Crystal; Space group; Case; Functional; Remark; WF [eV]
Co; -; film, in (0001) orientation,, roughly 15 Å in thickness, outermost Co sites occupied by Fe; PBEsol; -; 4.36
hexagonal Sc2InSe; P6_3/mmc, No. 194; (11-20) slab, 9.1 Å slab; PBEsol; -; 3.13
LaAuGe; P-6m2; (11-20) surface, 4.4 Å film; r²SCAN; -; 3.64
tetragonal RuNi4Ga5; P4/mmm, No. 123; (1 1 0) slab, 8.3 Å slab; HSE06; -; 4.83
tetragonal Rh3CoGa4; P4/mmm, No. 123; (1 1 0) slab, 6.3 Å slab; HSE06; doubtful: the k-mesh, or the interpolation on it, may be too coarse; 4.65
hexagonal Y2Pt3Cu; P6_3/mmc, No. 194; (10-10) slab, 9.4 Å slab; PBEsol; -; 3.58
Mg4VO5; I4/m; (001) surface, 4.2 Å film; PBEsol; not the ground state; 1.95
tetragonal La2Ni2Ga; P4/mbm, No. 127; (1 0 0) slab, 7.2 Å slab; r²SCAN; -; 2.49
Ti3Ni3Ge2Si; P-62m; (10-10) surface, 16.0 Å film; r²SCAN; -; 3.71
W2Mo2Co; Cm; (010) surface, 6.3 Å film; HSE06; -; 3.69
orthorhombic Rh6NiAl5; Cmmm, No. 65; (0 1 0) slab, 12.6 Å slab; N12; -; 4.60
ZrTe3; -; two-dimensional (2D) nanosheet; HSE06; doubtful; 5.01
MnFe3PtPd; -; film, in (110) orientation,, slab thickness of about 8 Å, indexed in the ordered cell, Mn atoms nearest the surface replaced with Ni; vdW-DF2; doubtful; 5.28
Co2Pd2Ni5; -; film, in (100) orientation,, slab thickness of about 10 Å, indexed in the ordered cell, Co atoms nearest the surface replaced with Fe; r²SCAN; -; 4.17
rhombohedral ordered ScTe0.5Se0.5; R-3m, No. 166; (10-10) slab, 11.4 Å slab; r²SCAN+D3(BJ); -; 3.73
monoclinic Ga8Al3; C2/m, No. 12; (1 0 0) slab, 8.5 Å slab; PBEsol+SOC; doubtful: the cells may differ in a second way, such as a distortion that only some of them made, so their differences needn't come from the stated change; 4.34